Computed values

Si: silicon with 2 C added and 4 Si removed, in charge state −2, structure eb6c18 | PBEsol | energy relative to the starting structure -0.12 eV